Computed values

HSE06 predicts that P on the Si site neighboring an O-site vacancy in hafnon (hafnium(IV) silicate) (charge 0, spin 1/2, about Cs symmetry, nucleus: P with 3 O at 1.61 to 1.64 Å, part of the defect, 3.06 Å from the atom with the most spin) (remark: this charge is never the stable one; the isotropic part lacks core polarization) has a smallest-magnitude principal value of the ³¹P hyperfine tensor of 1093 MHz, a ³¹P A-tensor principal component of second-largest magnitude of 1120 MHz and a largest-magnitude principal value of the ³¹P hyperfine tensor of 1210 MHz.